Computed values

[scalar-relativistic Hartree-Fock] two-atom system of uncharged N and O in free space, state: lowest found, energy reference: free atoms (remark: not checked against measurements): energy relative to the separated atoms at R = 0.05 Å = 11577.8 eV, energy relative to the separated atoms at R = 0.07 Å = 7412.4 eV, energy relative to the separated atoms at R = 0.1 Å = 4442.8 eV, energy relative to the separated atoms at R = 0.125 Å = 3126.3 eV, energy relative to the separated atoms at R = 0.15 Å = 2292.7 eV, energy relative to the separated atoms at R = 0.2 Å = 1346.7 eV